We ran r2SCAN+rVV10 on titanium-doped ZrO<sub>2</sub>, antipolar orthorhombic phase (Pbca), dopant concentration 6.25% of cation sites (epitaxial constraint: polar phase (001), biaxial strain +1%, orientation of lowest energy for this phase, 1 SQS, Zr<sub>30</sub>Ti<sub>2</sub>O<sub>64</sub>) and found that its ECN of Ti is 6.3, its average length of bonds to Ti is 2.048 Å, its ECN of Zr is 6.8, its average length of bonds to Zr is 2.154 Å, its ECN of O is 3.4 and its average length of bonds to O is 2.143 Å. When the reaction C5H7O2* + H2O → Hacac + OH* at a full inhibitor layer of acetylacetone (enol) (bound by Hacac + OH* → C5H7O2* + H2O; 2.8 per nm²) on wurtzite CoO(0001) with 5.7 bridging OH per nm² (a model of cobalt's native oxide) (1.40 nm² cell) is calculated with optB88-vdW//r2SCAN+rVV10 (remark: r2SCAN+rVV10 missed its lab check on layers' densities and losses; this method nearly closes the oxide's gap), the energy of the adsorbed products relative to the separated reactants is 0.44 eV, the net reaction energy with reactants and products at infinite separation is 1.12 eV, the reaction energy between isolated reactants and isolated products, surface annealed is 0.96 eV and the desorption energy of the gaseous by-product is 0.67 eV. When interstitial H near the interface of SiO<sub>2</sub> on Si<sub>0.75</sub>Ge<sub>0.25</sub>(001) strained to Si (Si<sub>0.75</sub>Ge<sub>0.25</sub>, 3.9 Å from interface 2, bonding to Si: 2 at charge +1, 1 at charge -1) is calculated with HSE06 (remark: one site in one model; this method missed its lab check), the Fermi contact coupling of 29Si at the atom carrying the most spin, charge state 0 is -131.9 MHz. When a vacuum-separated ZrO<sub>2</sub> (110) slab containing 3 cation planes and constructed from the nonpolar orthorhombic structure (space group Pbcn) (Miller indices referred to a 5.0 × 5.6 × 5.2 Å cell, clean surface) is calculated with r2SCAN on r2SCAN+rVV10 geometries (remark: not checked against measurements), the E<sub>rel</sub> of the parent crystal (reference: bulk monoclinic P21/c) is 125.9 meV per cation.